Computed values

Crystal; Method; E − E(R3m) [meV per atom]
β-SiC; DFT (LDA); 0.61